formula	symmetry	case	method	result
(11-1) Ba2SrIrO6 surface	C2/m	top layer O, then 2 Ba, from the bulk band edges	r2SCAN meta-GGA	electron affinity (EA) 2.99 eV
Au2Al	Pnma	neutral Au monovacancy, Au-rich growth conditions, 4c site at fractional coordinates (0.09, 0.25, 0.12)	r2SCAN meta-GGA	energy of formation with atoms fixed at their unrelaxed positions 0.92 eV
ZnS (zinc(II) sulfide)	P3m1	Zn monovacancy, 1b site at fractional coordinates 1/3, 2/3, 0.13, optimal growth conditions for forming this defect	r2SCAN with HSE06 band edges	formation energy for E_F in the middle of the band gap 1.10 eV
(103) y-YDS surface	-	top layer SiO2, then Y2O3, from the bulk band edges	HSE06 hybrid DFT	ionisation energy 7.47 eV